Calculated properties

crystal & symmetry & theory & bulk modulus B [GPa] \\
\hline
PdPt3In4 & R3 & r²SCAN+rVV10 & 157 \\
Na$_4$SnGeBr$_2$Cl$_6$ & Cm, monoclinic & r²SCAN+rVV10 & 19 \\
PdCdAs & I4/mmm, tetragonal & r²SCAN & 95 \\
Ca$_3$MgAl$_6$O$_{12}$ & R3m, rhombohedral & r²SCAN & 55 \\
Cs₂HgSnTe₄ & I-42m, no. 121 & r²SCAN+rVV10 & 19 \\
SmBiAl$_2$Mo$_2$O$_{12}$ & Pc, monoclinic & r²SCAN+U & 145 \\
In$_2$AlF$_9$ & P321, trigonal & r²SCAN & 61 \\
Ca$_4$(O$_2$)F$_6$ & C2/m, monoclinic & r²SCAN+rVV10 & 95 \\
Mg$_2$Sn$_2$AsP$_3$ & C2, monoclinic & r²SCAN+rVV10 & 62 \\
SiAs$_2$S$_4$ & C2, monoclinic & r²SCAN+rVV10 & 19 \\
ScWC$_2$ & I4$_1$/amd, tetragonal & GGA-PBEsol & 285 \\
HfVO3 & R-3 & r²SCAN+U & 169 \\